Computed values

| Formula | Space group | Functional | Remark | Largest atomic moment [μB] | Magnetisation [T] | Size of the spin polarisation at Fermi level [%] | Lead of parallel spins over the best other order [meV per magnetic atom] |
|---|---|---|---|---|---|---|---|
| YSc2Ge | P21/c | r2SCAN | the magnetic order is undecided | 0.36 | 0.16 | 35 | 1 |